DFT results

polar orthorhombic (Pca21) HfO2 with Sc on 6.25% of the cation sites and compensating vacancies on 1.56% of the O sites, clamped to the polar phase's (111) plane at +3% biaxial strain, in its own lowest orientation, one quasi-random Hf30Sc2O63 cell / r2SCAN meta-GGA (remark: not checked against measurements) / shortest pseudocubic lattice parameter 5.094 angstrom / intermediate pseudo-cubic cell parameter 5.116 angstrom / largest pseudocubic lattice parameter 5.315 angstrom
wurtzite AlN (P6₃mc, no. 186), B-for-Al substitution complexed with a Be-for-Al substitution (B_Al–Be_Al), charge -1, atom: Be with 4 N at 1.79 to 1.98 Å, part of the defect / r²SCAN ΔSCF (remark: such values missed their lab check, which had only other elements) / ΔEB(Be 1s) relative to Be_Al (q = -1) 0.15 eV
W/o-ZrO₂/W stack in short circuit ((001)-oriented Pca2_1 film, (110)-oriented metal), 8 cation planes thick, bcc W strained to fit the film, abrupt single-domain model, polarization counted from cubic fluorite, with 1/2 N added for each outermost cation at its top interface, polarized toward the top interface, at the interface that the polarization points toward / r²SCAN+rVV10 (remark: not checked against measurements; the film reconstructed here) / height of the first electrode layer above the film's outermost cations 2.69 angstrom / intralayer buckling of the electrode's 1st layer 0.59 angstrom / QTAIM charge per unit area on the closer half of the electrode 4.61 e/nm² / average net Bader charge of the outermost N in the film -1.48 e / average net Bader charge of the outermost O in the film -1.27 e / maximum N–cation rumpling at the film's termination (positive for N outward) 1.52 angstrom
hydroxylated (101) face of α-cristobalite SiO₂ with 4.9 OH nm⁻² present as single silanols, band of the umbrella of CH3 bonded to N (4 modes per cell) at the reacting site after the step O-SiMe3* + ZrCp(NMe2)3 → O-Zr(C5H5)(NMe2)2* + SiMe3(NMe2) (earlier: SiMe3(NMe2) binds at O-H and loses NMe2 as HNMe2), in-plane cell area of 1.6 nm² / rev-vdW-DF2 (remark: not checked against measurements; the product may have lower forms) / absolute IR intensity A per cell (E-field perpendicular to the surface) 1.5 km/mol
amorphous gallium zinc oxide with an atomic Ga:Zn ratio of 1:1, Zn atom (bonded to 4 O; 2.09 Å from the defect) at an O vacancy (charge 0; the missing O was bonded to 2 Ga and 1 Zn; nearest metals Ga at 1.2 Å, Ga at 1.6 Å, Zn at 2.1 Å, Zn at 2.8 Å and Ga at 3.2 Å) / r2SCAN meta-GGA (remark: not checked against measurements; a learned potential made the glass; with the core hole its sign may differ) / initial-state Zn 1s core-level binding energy shift relative to the Zn average in the defect-free film 0.78 eV / Zn 1s BE shift (initial state only, same atom, defective minus pristine) 0.51 eV
(2×1) Si(100) with Cl on every dimer atom, one each, etch step Cl(g) → Cl (on its neighbour Si), with none of the surface's bonds parted (the first reaction of Cl• near the Si-Si back bond of (*Si)2(*SiCl)SiCl; doped with As; As in place of a subsurface Si, two bonds from the site), surface area of 1.18 nm² per cell / r²SCAN+rVV10 (remark: not checked against measurements; without the halogen atom's spin-orbit coupling) / energy of adsorption before the reaction step (negative if bound) -0.79 eV
wurtzite GaN, B-for-Ga substitution complexed with a Ca-for-Ga substitution (B_Ga–Ca_Ga), charge 0, spin 1/2, about Cs symmetry, nucleus: Ga with 4 N at 1.93 to 1.96 Å, 1.96 Å from the atom with the most spin / HSE06 hybrid DFT (remark: the isotropic part lacks core polarization) / isotropic hyperfine parameter a(⁶⁹Ga) -94.2 MHz / anisotropic part (A∥ − a_iso)/2 of the ⁶⁹Ga hyperfine interaction 3.01 MHz
NH₂ adsorbed on fluorinated α-Al₂O₃(11̄02) with 8.2 terminal F and 8.2 bridging F per nm², not dissociated, surface concentration 0.82E14 cm-2 / ωB97M-V//r²SCAN+rVV10 (remark: not checked against measurements; the surface is metastable, as it has a lower form; a bond of the surface opens) / energy of adsorption, negative when adsorption is favorable -1.99 eV
otherwise adsorbate-free GaN(101̄0) surface, reaction NH3(g) + CH3* → NH2* + CH4(g) (exchange with a surface group; the molecule's H atom bonds to the surface group's C atom, and the rest of the molecule stays on the surface) at a surface In atom next to N, neighbouring N capped by H, 1.32 nm² simulation cell / transition-state theory on ωB97M-V//r²SCAN+rVV10 (remark: not checked against measurements) / log10 of the rate in s⁻¹ per unoccupied site for gas-phase reactant at 1 Torr crossing the barrier at 700 °C 0.6 / log10 of the rate in s⁻¹ per unoccupied site for gas-phase reactant at 1 Torr crossing the barrier at 900 °C 0.8 / log10 of the rate in s⁻¹ per unoccupied site for gas-phase reactant at 1 Torr crossing the barrier at 1100 °C 1.0 / log10 of the rate coefficient in s⁻¹ for crossing the barrier out of the adsorbed state at 700 °C 4.5 / log10 of the rate coefficient in s⁻¹ for crossing the barrier out of the adsorbed state at 900 °C 6.0 / log10 of the rate coefficient in s⁻¹ for crossing the barrier out of the adsorbed state at 1100 °C 7.0
HfZrO₄ (Pc, no. 7), F-for-O substitution complexed with a Ta-for-Hf substitution (F_O–Ta_Hf), polar orthorhombic phase, Hf and Zr in alternate (001) planes, charge -1, spin 1/2, on the O site with 2 Hf and 2 Zr at a mean 2.19 Å, about C1 symmetry, nucleus: O with 1 Hf at 2.09 Å, 1 Ta at 2.09 Å and 1 Zr at 2.13 Å, 2.09 Å from the atom with the most spin / PBEsol on HSE06 geometries (remark: this charge is never the stable one) / ¹⁷O isotropic hyperfine coupling constant -8.49 MHz / electron–nuclear dipolar coupling constant T for ¹⁷O (A∥ = A_iso + 2T) -5.56 MHz / ¹⁷O quadrupolar coupling constant CQ 2.25 MHz / ∫(ρ↑ − ρ↓) dV over the atom's Voronoi cell 0.066 electrons
zinc-blende SiGe (F4̄3m, no. 216), F at an interstitial site complexed with O at an interstitial site (Fᵢ–Oᵢ), an ordered alloy, charge 0, spin 1/2, about Cs symmetry, nucleus: Si with 1 O at 1.62 Å, 1 F at 1.69 Å and 2 Ge at 2.37 Å, 2.85 Å from the atom with the most spin / HSE06 hybrid DFT (remark: this charge is never the stable one; sensitive to the k-mesh; the isotropic part lacks core polarization) / ²⁹Si A-tensor principal component of least magnitude 1.43 MHz / middle principal silicon-29 HFC value by magnitude 16.9 MHz / largest-magnitude principal value of the ²⁹Si hyperfine tensor 17.3 MHz
reaction Ir(acac)(CO)* → Ir(acac)* + CO* on Si-terminated IrSi(011) (axes b < a < c), acac: acetylacetonate / harmonic transition-state theory on RPBE//rev-vdW-DF2 / base-10 logarithm of the forward reaction rate constant in s⁻¹ at 200 °C -4.9 / base-10 logarithm of the forward reaction rate constant in s⁻¹ at 300 °C -1.9 / base-10 logarithm of the forward reaction rate constant in s⁻¹ at 400 °C 0.3 / log10 of the backward rate constant in site⁻¹ s⁻¹ at 300 °C and unit coverages 3.9